compound	symmetry	method	Re ε$_{r}$ at 633 nm wavelength	imaginary part of the dielectric function at 633 nm
HgCdPo$_{2}$	R3m	r2SCAN+rVV10	7.9	12
BaAg$_{3}$Au$_{2}$	P6/mmm	r2SCAN meta-GGA	-7.8	9.7